First-principles data

TiP [Fm-3m] by rSCAN => density of states within about 0.2 eV of the Fermi level 0.637 states/eV per atom, mean Fermi velocity 5.393 10⁵ m/s